Hf3Pd4Si4 (Immm, no. 71) by DFT (r2SCAN) => modulus of elasticity in shear 92.9 GPa, tensile modulus 238 GPa, lateral contraction ratio ν 0.28, density ρ 10.2 g/cm³, K 181 GPa, universal elastic anisotropy index 0.09
CsTaI6 (C2/c, no. 15) by r2SCAN+rVV10 => energy separation ΔE to the next valence band 0.00 eV
Fr2Li3Br5 (C2/m) by hybrid DFT (HSE06) => calculated band gap E_g 5.33 eV
Ti2V2W3 (R-3m, no. 166) by DFT (r2SCAN) => optical reflectivity R at 450 nm 50 %, optical reflectivity R at 550 nm 51 %, optical reflectivity R at 633 nm 54 %, optical reflectivity R at 650 nm 55 %
K8ZnTl10 (P4/nnc) by DFT (r2SCAN) => K 3p PDOS per atom integrated over occupied states 6.0, potassium 3p band centre (filled states only, valence band top at zero) -15.48 eV, Zn 3d PDOS per atom integrated over occupied states 9.9, zinc 3d band centre (filled states only, valence band top at zero) -7.29 eV, Tl 6s PDOS per atom integrated over occupied states 1.6, thallium 6s band centre (filled states only, valence band top at zero) -5.70 eV
YNiCuSn (F-43m, no. 216) by DFT (r2SCAN) => optical reflectivity R at 450 nm 44 %, optical reflectivity R at 550 nm 48 %, optical reflectivity R at 633 nm 60 %, optical reflectivity R at 650 nm 60 %
Mg8PdCu2 (Immm, no. 71) by DFT (r2SCAN) => EFG tensor eigenvalue V_zz for Pd -2.94 ×10²¹ V/m², Pd-site field-gradient asymmetry parameter 0.67, abs(C_Q) for Pd 46.9 MHz, highest Pd NQR frequency 13.1 MHz, EFG tensor eigenvalue V_zz for Cu -0.85 ×10²¹ V/m², Cu-site field-gradient asymmetry parameter 0.85
Rb4KReO6 (C2/m, no. 12) by DFT (r2SCAN) => enthalpy of formation -1.79 eV/atom